DFT results

## BeGeIn2N4 [I-4], (110) surface plane
r2SCAN+rVV10 results
surface energy γ: 2.22 J m⁻²

## CuO4Pt3 [Pmna], (121) surface plane
r2SCAN+rVV10 results
surface energy γ: 1.48 J m⁻²